First-principles data

monoclinic PdBi in C2/m was studied in r²SCAN, where its density equals 11.70 g/cm³, its energy above competing phases equals 67 meV/atom, its cohesive energy equals 3.42 eV/atom and its states at Fermi level equals 0.47 per eV per atom. Experiment gives PdBi (sobolevskite, P63/mmc) a density of 11.88 g/cm³ (X-ray density).

orthorhombic Cs2PdBr3Cl in Cmc2_1 was studied in r2SCAN+rVV10, where its density equals 4.44 g/cm³ and its cohesive energy equals 3.15 eV/atom.

Within r²SCAN, tetragonal CsUOCl4 in P4/mcc is found to have a density of 3.86 g/cm³, an energy above competing phases of -23 meV/atom and a cohesive energy of 4.48 eV/atom.

Within r²SCAN, tetragonal Ba3Al2O5Cl2 in I4/mmm is found to have a density of 5.17 g/cm³, an energy above competing phases of 167 meV/atom and a cohesive energy of 5.53 eV/atom.

tetragonal Ba2ScO3I in P4/nmm was studied in r2SCAN+rVV10, where its density equals 5.52 g/cm³, its energy above competing phases equals 0 meV/atom and its cohesive energy equals 5.82 eV/atom.

B2 TiOs in Pm-3m was studied in PBE, where its density equals 13.35 g/cm³, its energy above competing phases equals -359 meV/atom, its cohesive energy equals 7.55 eV/atom and its states at Fermi level equals 0.19 per eV per atom.

Within r²SCAN, tetragonal NaLiS in P4/nmm is found to have a density of 1.97 g/cm³, an energy above competing phases of -10 meV/atom and a cohesive energy of 3.27 eV/atom.

Within r2SCAN+rVV10, rhombohedral NaLaTc2O6 in R-3 is found to have a density of 6.33 g/cm³, an energy above competing phases of -35 meV/atom and a cohesive energy of 5.92 eV/atom.

triclinic Li5P3O4N4 in P1 was studied in r²SCAN, where its density equals 2.73 g/cm³, its energy above competing phases equals 11 meV/atom and its cohesive energy equals 4.81 eV/atom.

CoPtO3 in C2/m was studied in r2SCAN+U, where its density equals 9.36 g/cm³ and its energy above competing phases equals 74 meV/atom.

Within r²SCAN, orthorhombic Ba3In2Sn2 in Immm is found to have a density of 5.42 g/cm³, an energy above competing phases of 18 meV/atom, a cohesive energy of 3.24 eV/atom and a states at Fermi level of 0.35 per eV per atom.

Within r²SCAN, tetragonal RbOsOF4 in P4/m is found to have a density of 5.04 g/cm³, an energy above competing phases of -51 meV/atom and a cohesive energy of 4.43 eV/atom.

Within r²SCAN, hexagonal MnZrS2 in P6_3/mmc is found to have a density of 5.02 g/cm³, a cohesive energy of 5.16 eV/atom and a states at Fermi level of 0.07 per eV per atom.

hexagonal CsPd3Pb5 in P6/mmm was studied in r²SCAN, where its density equals 9.07 g/cm³, its energy above competing phases equals 48 meV/atom, its cohesive energy equals 3.27 eV/atom and its states at Fermi level equals 0.85 per eV per atom.

orthorhombic HgCoAlO4 in Imma was studied in PBE, where its density equals 7.51 g/cm³, its energy above competing phases equals 81 meV/atom and its cohesive energy equals 4.46 eV/atom.

Ca3GeO in Pnma was studied in r²SCAN, where its density equals 3.32 g/cm³, its energy above competing phases equals -21 meV/atom and its cohesive energy equals 4.34 eV/atom.

Within r²SCAN, double perovskite Ca2ScOsO6 is found to have a density of 5.73 g/cm³, an energy above competing phases of -36 meV/atom and a cohesive energy of 6.12 eV/atom.

Within r2SCAN+U, Mn2O3 in Pca21 is found to have a density of 5.27 g/cm³. Measurements on Mn2O3 (α, Ia-3) find a density of 4.89 g/cm³ (298 K).

trigonal EuGeSbO6 in P312 was studied in r²SCAN, where its density equals 6.50 g/cm³ and its cohesive energy equals 5.01 eV/atom.

Within r²SCAN, BaPtCd in Pnma is found to have a density of 9.28 g/cm³, an energy above competing phases of -11 meV/atom, a cohesive energy of 3.64 eV/atom and a states at Fermi level of 0.32 per eV per atom.

trigonal Ag2FeO2 in P-3m1 was studied in r²SCAN, where its density equals 7.55 g/cm³, its energy above competing phases equals 27 meV/atom, its cohesive energy equals 4.09 eV/atom and its states at Fermi level equals 0.23 per eV per atom.

Within r²SCAN, monoclinic Fe3NiAs2 in Pm is found to have a density of 7.66 g/cm³, an energy above competing phases of 69 meV/atom, a cohesive energy of 4.14 eV/atom and a states at Fermi level of 0.39 per eV per atom.

Within r²SCAN, scheelite-type sodium technetate(VII) is found to have a density of 3.74 g/cm³, an energy above competing phases of -143 meV/atom and a cohesive energy of 4.89 eV/atom.

Within PBE, hexagonal Gd2NbB6 in P6/mmm is found to have a density of 7.84 g/cm³, an energy above competing phases of 7 meV/atom, a cohesive energy of 6.39 eV/atom and a states at Fermi level of 0.23 per eV per atom.

hexagonal RbEuGdF6 in P-6 was studied in PBE, where its density equals 6.07 g/cm³, its energy above competing phases equals 12 meV/atom, its cohesive energy equals 5.15 eV/atom and its states at Fermi level equals 2.43 per eV per atom.

hexagonal BaPd2Cu3 in P6/mmm was studied in r²SCAN, where its density equals 8.47 g/cm³, its energy above competing phases equals 88 meV/atom, its cohesive energy equals 3.89 eV/atom and its states at Fermi level equals 0.29 per eV per atom.

elpasolite caesium sodium bismuth chloride was studied in PBE, where its density equals 3.49 g/cm³, its energy above competing phases equals -4 meV/atom and its cohesive energy equals 3.02 eV/atom.

Rb4IBr3 in Pm-3m was studied in rev-vdW-DF2, where its density equals 3.42 g/cm³ and its energy above competing phases equals 14 meV/atom.

Within PBE, tetragonal LaIrGe3 in I4mm is found to have a density of 8.95 g/cm³, an energy above competing phases of -73 meV/atom, a cohesive energy of 5.27 eV/atom and a states at Fermi level of 0.31 per eV per atom.

Ni6BP2 in P-6 was studied in r²SCAN, where its density equals 7.74 g/cm³, its energy above competing phases equals 46 meV/atom, its cohesive energy equals 4.97 eV/atom and its states at Fermi level equals 0.23 per eV per atom.

Within r2SCAN+D4, tetragonal praseodymium oxide iodide (PrOI) in P4/nmm is found to have a density of 5.96 g/cm³ and an energy above competing phases of -156 meV/atom.

hexagonal ErV2B6 in P6/mmm was studied in PBE, where its density equals 6.89 g/cm³, its energy above competing phases equals 20 meV/atom and its states at Fermi level equals 0.28 per eV per atom.